When the bond-breaking step that turns adsorbed CH₃CH₂CC into adsorbed CH₃CHCC plus hydrogen adatom on Co/Si-terminated CoSi₂(110) is calculated with rev-vdW-DF2 (remark: not checked against measurements), the reaction energy (each species adsorbed separately) is 0.31 eV. When a surface Si atom (bonded to 3 Ge, and to Cl of the adsorbate; 0.5 Å below the adsorbate-free surface's top heavy atom) beside reacted HCl (split into Cl (on Si) and H (on Ge)) on bare Si0.5Ge0.5(100), with buckled dimers (p(2×2)) (coverage 0.82 per nm²) is calculated with HSE06 ΔSCF on r2SCAN+rVV10 geometries (remark: one random arrangement of the alloy; other products may be lower), the core-level Si 2p3/2 binding energy (from the vacuum level of the adsorbate-free surface, calibrated to one measured line) is 105.02 eV and the core-level Si 2p3/2 binding-energy shift (relative to the substrate's own line) is 0.79 eV. When one N2 molecule in Si₂₇C₁₈O₄₅H₅₄ supercell representing low-k OSG (SiCOH) with 2 terminal methyls per 3 Si (at one cell's lowest site, centred 2.66 Å from the nearest atom of the undisturbed glass, closest contact N to H 2.67 Å) is calculated with PBE0-D3(BJ) on r2SCAN+rVV10 geometries (remark: not checked against measurements; the glass is a bond-switching model), the solution energy (from the free gas, negative if bound) is -0.16 eV. We ran rev-vdW-DF2//r2SCAN+rVV10 on the etch step (*O)2SiF(OH) + H2O(g) → (*O)SiF(OH)2 + *OH (H2O breaking the Si-O back bond) on amorphous SiO2 with 4.1 OH per nm² (at a site where one Si atom starts bonded to F at 1.59, O at 1.59, O at 1.61, O at 1.63 Å, 1.45 nm² cell) (remark: not checked against measurements; one patch of a glass that a learned potential made; one site of one small amorphous model; the reference surface relaxed to a lower form; the surface is metastable, as it has a lower form) and found that its adsorption energy before reaction (negative if bound) is -0.73 eV, its reaction energy (from the separated reactants to the product) is -0.06 eV and its reaction energy (from the separated reactants to the product, at the best site found) is -0.54 eV. We ran dielectric-dependent range-separated hybrid r2SCAN on Mo adatom on free-standing monolayer 2H-MoTe₂ (remark: the defect holds the carrier little better than the perfect sheet does; the same atoms are lower as another defect; a charge is only barely stable; such values missed their lab check) and found that its transition level above valence band (0/-1) is 1.82 eV, its transition level below conduction band (0/-1) is 0.09 eV and its transition level relative to the vacuum level (0/-1) is -3.58 eV. We ran DFT (r2SCAN) on a Ga atom (bonded to 6 O; to 5 O without the defect; 3.81 Å from the defect) at an O vacancy holding one H (charge +1; as H on metal; the missing O was bonded to 2 Ga and 1 Zn; nearest metals Ga at 1.8 Å, Zn at 2.0 Å, Ga at 2.5 Å, Zn at 3.1 Å and Ga at 3.3 Å) in amorphous gallium zinc oxide with an atomic Ga:Zn ratio of 2:1 (remark: not checked against measurements; a learned potential made the glass; without the cell's charged background, about 0.2 eV higher per unit of positive charge; with the core hole its sign may differ) and found that its initial-state Ga 1s binding-energy shift (relative to its element's mean in the defect-free film) is -0.02 eV and its initial-state Ga 1s binding-energy shift (relative to the same atom without the defect) is 0.07 eV. We ran DFT (r2SCAN) on a Zn atom (bonded to 4 O; 3.19 Å from the defect) at interstitial H (charge +1; as a hydroxyl; nearest metals Zn at 2.4 Å, Zn at 2.4 Å, Zn at 2.5 Å, Ga at 2.6 Å and Ga at 2.7 Å) in amorphous Ga-Zn oxide (Ga:Zn = 1:1) (remark: such values missed their lab check; a learned potential made the glass; includes a lasting rearrangement of the glass) and found that its quadrupole coupling C_Q of ⁶⁷Zn is 25.2 MHz and its field-gradient asymmetry η is 0.30. We ran HSE06 (relaxed in HSE06) on O-site vacancy in a low-density amorphous InGaZnO₄ model (4.75 g/cm³) (26 sampled sites that can trap electrons, Fermi level at the conduction band minimum) (remark: a learned potential made the glass; not checked against measurements) and found that its share of sites whose stable charge is 0 is 88 % and its share of sites whose stable charge is +2 is 12 %.